First-principles data

Crystal & Space group & System & lab value & Functional & Remark & Result \\
\hline
ordered SnS0.75Se1.25 & Pm & - & - & r2SCAN+D3(BJ) & doubtful: it includes the strain energy of another functional's geometry & ΔEf -0.48 eV per atom \\
cadmium iron oxide (Cd3FeO4) & Fmmm & - & - & PET-OMat-S (machine-learned potential) & not the ground state & highest phonon frequency at q = 0 for the cell used in the calculation 525.5 cm⁻¹ \\
niobium vanadium nitride (Nb2VN3) & Pmn21 & - & - & RPBE & - & calculated band gap 0.00 eV \\
indium gallium aluminum nitride (InGaAlN3) & P3m1 & (11-20) surface, 8.1 Å film & - & DFT (PBEsol) & - & surface energy σ 1.62 J m⁻² \\
strontium calcium titanium oxide (SrCaTi2O6) & I-42m & La_Sr, 1 in 4 & - & DFT (PBE) & - & energy of substitution -1.08 eV \\
cobalt nickel silicide (Co2NiSi6) & Immm & (100) surface, 7.5 Å film & - & PET-OMat-S (machine-learned potential) & - & surface energy σ 1.54 J m⁻² \\
CuGaSSe(010) surface & Cc & 7.7 Å film & - & DFT (PBEsol) & - & mean distance to the closest neighbouring atom 2.277 Å; slab thickness d between the centres of the outermost atoms 6.405 Å; shortest interatomic contact 2.193 Å \\
hafnium titanium nitride (HfTi2N3) & I4/mmm & (110) surface, 8.7 Å film & - & DFT (PBE) & - & surface energy σ 1.34 J m⁻² \\
palladium nickel germanide (PdNiGe2) & Pmm2 & (110) surface, 7.3 Å film & - & DFT (LDA) & - & E_vac − EF 4.95 eV \\
Ga6As5N & P31m & - & - & HSE06+D4 & - & calculated band gap 0.53 eV \\
In2S3 (indium sulphide) & P61 & - & In2S3 (I41/amd): formation enthalpy -355.8 kJ/mol (298 K) & DFT (LDA) & doubtful: it includes the strain energy of another functional's geometry & ΔEf -0.63 eV per atom \\
ScSi2TaO8 & I-4m2 & Al substituting for Si (site 1 of 2), 16.7% Al & - & HSEsol & - & calculated widest band gap in the vicinity of the Fermi level 4.307 eV; calculated electronic gap between occupied and empty levels 0.440 eV; total spin moment per cell 0.998 μ_B; maximum local spin moment 0.189 μ_B \\
Ir-Cu-Al compound IrCuAl4 & I422 & - & - & rSCAN & - & D(E) averaged from about 0.4 eV below to about 0.4 eV above EF 0.359 states/eV per atom \\
BiBr2SbSe2 & P21/m & As_Se (next to 3 Sb), 1 in 8 & - & DFT (LDA) & doubtful: it includes the strain energy of another functional's geometry & energy of substitution 1.43 eV \\
VCr3 & Fm-3m & - & - & BLYP & - & mean atomic volume 12.3 Å³/atom \\
ordered Sn0.2Si0.8C & Imm2 & - & - & DFT (PBE) & - & electron effective mass m* 0.30 m0 \\